Formula	Space group	Case	Functional	Intragrain lattice thermal conductivity along a for a grain size of 100 nm [W/(m K)]	Lattice thermal conductivity along the b axis within a single 100 nm grain [W/(m K)]	Lattice thermal conductivity along the c axis within a single 100 nm grain [W/(m K)]
GaCrO3	C2/c	at 600 K	r2SCAN+U	5.2	6.8	9.3
PbCl2-type thorium disulfide	Pnma	at a temperature of 600 K	r2SCAN	1.2	1.2	0.98
CaLa$_{2}$ZrO$_{6}$	R3	at a temperature of 600 K	r2SCAN	1.9	1.9	1.6